Simulation summary

[Boltzmann transport at a constant relaxation time (r²SCAN's bands fitted to HSE06's, with spin-orbit coupling)] ScCuSrTe3 [Cmcm], temperature: 600, bands: hse06, doping: 19: thermopower at 600 K for 10¹⁹ cm⁻³ hole doping within the constant scattering time approximation = 272 μV/K, conductivity effective mass m*_c for 10¹⁹ cm⁻³ p-type doping at 600 K = 0.40 m_e, N_v*K* for 10¹⁹ holes/cm³ at T = 600 K = 1.0, maximum p-type power factor at 600 K (τ = 10 fs) = 11.7 μW/(cm K²), maximum p-type power factor along the best axis at 600 K (τ = 10 fs) = 15.5 μW/(cm K²), peak σS² along the most favourable axis relative to σS² along the least favourable axis at equal p-type doping (600 K) = 2.4
[Boltzmann transport at a constant relaxation time (r²SCAN's bands fitted to HSE06's, without spin-orbit coupling)] BiGa2S4 [P4/nnc], temperature: 600, bands: hse06, doping: 19: thermopower at 600 K for 10¹⁹ cm⁻³ hole doping within the constant scattering time approximation = 516 μV/K, conductivity effective mass m*_c for 10¹⁹ cm⁻³ p-type doping at 600 K = 2.59 m_e, N_v*K* for 10¹⁹ holes/cm³ at T = 600 K = 1.1, maximum p-type power factor at 600 K (τ = 10 fs) = 16.9 μW/(cm K²), maximum p-type power factor along the best axis at 600 K (τ = 10 fs) = 31.3 μW/(cm K²), peak σS² along the most favourable axis relative to σS² along the least favourable axis at equal p-type doping (600 K) = 3.0
[Boltzmann transport at a constant relaxation time (r²SCAN's bands fitted to HSE06's, with spin-orbit coupling)] PdLi2O2 [Immm], temperature: 600, bands: hse06, doping: 19: thermopower at 600 K for 10¹⁹ cm⁻³ hole doping within the constant scattering time approximation = 589 μV/K, conductivity effective mass m*_c for 10¹⁹ cm⁻³ p-type doping at 600 K = 1.91 m_e, N_v*K* for 10¹⁹ holes/cm³ at T = 600 K = 4.1, maximum p-type power factor at 600 K (τ = 10 fs) = 58.9 μW/(cm K²), maximum p-type power factor along the best axis at 600 K (τ = 10 fs) = 83.6 μW/(cm K²), peak σS² along the most favourable axis relative to σS² along the least favourable axis at equal p-type doping (600 K) = 3.7
[Boltzmann transport at a constant relaxation time (r²SCAN's bands fitted to HSE06's, with spin-orbit coupling)] ZrCu2Se2S [C2/m], temperature: 600, bands: hse06, doping: 19: thermopower at 600 K for 10¹⁹ cm⁻³ hole doping within the constant scattering time approximation = 386 μV/K, conductivity effective mass m*_c for 10¹⁹ cm⁻³ p-type doping at 600 K = 0.73 m_e, N_v*K* for 10¹⁹ holes/cm³ at T = 600 K = 1.6, maximum p-type power factor at 600 K (τ = 10 fs) = 21.7 μW/(cm K²), maximum p-type power factor along the best axis at 600 K (τ = 10 fs) = 40.9 μW/(cm K²), peak σS² along the most favourable axis relative to σS² along the least favourable axis at equal p-type doping (600 K) = 5.0
[Boltzmann transport at a constant relaxation time (r²SCAN's bands fitted to HSE06's, with spin-orbit coupling)] ordered In0.25Ga0.75Te [P6_3mc], temperature: 600, bands: hse06, doping: 19: thermopower at 600 K for 10¹⁹ cm⁻³ hole doping within the constant scattering time approximation = 265 μV/K, conductivity effective mass m*_c for 10¹⁹ cm⁻³ p-type doping at 600 K = 0.30 m_e, N_v*K* for 10¹⁹ holes/cm³ at T = 600 K = 1.4, maximum p-type power factor at 600 K (τ = 10 fs) = 8.6 μW/(cm K²), maximum p-type power factor along the best axis at 600 K (τ = 10 fs) = 17.6 μW/(cm K²), peak σS² along the most favourable axis relative to σS² along the least favourable axis at equal p-type doping (600 K) = 4.3
[Boltzmann transport at a constant relaxation time (r²SCAN's bands fitted to HSE06's, with spin-orbit coupling)] Sb2Te2S [R-3m], temperature: 600, bands: hse06, doping: 19: thermopower at 600 K for 10¹⁹ cm⁻³ hole doping within the constant scattering time approximation = 267 μV/K, conductivity effective mass m*_c for 10¹⁹ cm⁻³ p-type doping at 600 K = 0.17 m_e, N_v*K* for 10¹⁹ holes/cm³ at T = 600 K = 3.8, maximum p-type power factor at 600 K (τ = 10 fs) = 51.3 μW/(cm K²), maximum p-type power factor along the best axis at 600 K (τ = 10 fs) = 56.0 μW/(cm K²), peak σS² along the most favourable axis relative to σS² along the least favourable axis at equal p-type doping (600 K) = 1.3
[Boltzmann transport at a constant relaxation time (r²SCAN's bands fitted to HSE06's, with spin-orbit coupling)] Ag2BeSiTe4 [I-4], temperature: 600, bands: hse06, doping: 19: thermopower at 600 K for 10¹⁹ cm⁻³ hole doping within the constant scattering time approximation = 324 μV/K, conductivity effective mass m*_c for 10¹⁹ cm⁻³ p-type doping at 600 K = 0.48 m_e, N_v*K* for 10¹⁹ holes/cm³ at T = 600 K = 1.5, maximum p-type power factor at 600 K (τ = 10 fs) = 21.7 μW/(cm K²), maximum p-type power factor along the best axis at 600 K (τ = 10 fs) = 22.3 μW/(cm K²), peak σS² along the most favourable axis relative to σS² along the least favourable axis at equal p-type doping (600 K) = 1.1
[Boltzmann transport at a constant relaxation time (r²SCAN's bands fitted to HSE06's, with spin-orbit coupling)] ordered ZnSe0.75S0.25 [R3m], temperature: 600, bands: hse06, doping: 19: thermopower at 600 K for 10¹⁹ cm⁻³ hole doping within the constant scattering time approximation = 357 μV/K, conductivity effective mass m*_c for 10¹⁹ cm⁻³ p-type doping at 600 K = 0.80 m_e, N_v*K* for 10¹⁹ holes/cm³ at T = 600 K = 1.0, maximum p-type power factor at 600 K (τ = 10 fs) = 11.7 μW/(cm K²), maximum p-type power factor along the best axis at 600 K (τ = 10 fs) = 14.9 μW/(cm K²), peak σS² along the most favourable axis relative to σS² along the least favourable axis at equal p-type doping (600 K) = 2.9
[Boltzmann transport at a constant relaxation time (r²SCAN's bands fitted to HSE06's, with spin-orbit coupling)] CdI2-type SiS2 [P-3m1], temperature: 600, bands: hse06, doping: 19: thermopower at 600 K for 10¹⁹ cm⁻³ hole doping within the constant scattering time approximation = 576 μV/K, conductivity effective mass m*_c for 10¹⁹ cm⁻³ p-type doping at 600 K = 0.70 m_e, N_v*K* for 10¹⁹ holes/cm³ at T = 600 K = 15.9, maximum p-type power factor at 600 K (τ = 10 fs) = 137.1 μW/(cm K²), maximum p-type power factor along the best axis at 600 K (τ = 10 fs) = 160.9 μW/(cm K²), peak σS² along the most favourable axis relative to σS² along the least favourable axis at equal p-type doping (600 K) = 1.8
[Boltzmann transport at a constant relaxation time (r²SCAN's bands fitted to HSE06's, with spin-orbit coupling)] ThK2S3 [C2/m], temperature: 600, bands: hse06, doping: 19: thermopower at 600 K for 10¹⁹ cm⁻³ hole doping within the constant scattering time approximation = 608 μV/K, conductivity effective mass m*_c for 10¹⁹ cm⁻³ p-type doping at 600 K = 11.2 m_e, N_v*K* for 10¹⁹ holes/cm³ at T = 600 K = 0.4, maximum p-type power factor at 600 K (τ = 10 fs) = 9.9 μW/(cm K²), maximum p-type power factor along the best axis at 600 K (τ = 10 fs) = 13.9 μW/(cm K²), peak σS² along the most favourable axis relative to σS² along the least favourable axis at equal p-type doping (600 K) = 3.2